DFT results

GeSi3 (P-4m2), Ca on Si's site, an ordered alloy, on the 2g site with 2 Si + 2 Ge neighbours at a mean 2.38 Å
functional: DD-RSH-CAM
remark: this charge state isn't settled
shortest Ca–Si separation, defect charge +1: 2.79 Å
magnitude of the Ca displacement from its lattice site for defect charge +1: 1.00 Å
shortest Ca–Si separation, defect charge 0: 2.83 Å
magnitude of the Ca displacement from its lattice site for defect charge 0: 1.00 Å
shortest Ca–Si separation, defect charge -1: 2.84 Å
magnitude of the Ca displacement from its lattice site for defect charge -1: 0.94 Å

zinc-blende SiC, Ca replacing C (Ca_C)
functional: DD-RSH-CAM
remark: this charge state isn't settled
shortest Ca–Si separation, defect charge +4: 2.42 Å
magnitude of the Ca displacement from its lattice site for defect charge +4: 0.93 Å
shortest Ca–Si separation, defect charge +3: 2.43 Å
magnitude of the Ca displacement from its lattice site for defect charge +3: 0.98 Å
shortest Ca–Si separation, defect charge +2: 2.44 Å
magnitude of the Ca displacement from its lattice site for defect charge +2: 1.00 Å

zinc-blende Ge0.5Si0.5 (F-43m), Ca replacing Ge (Ca_Ge)
functional: DD-RSH-CAM
shortest Ca–Si separation, defect charge 0: 2.75 Å
magnitude of the Ca displacement from its lattice site for defect charge 0: 1.24 Å
shortest Ca–Si separation, defect charge -1: 2.75 Å
magnitude of the Ca displacement from its lattice site for defect charge -1: 1.19 Å
shortest Ca–Si separation, defect charge -2: 2.76 Å
magnitude of the Ca displacement from its lattice site for defect charge -2: 1.16 Å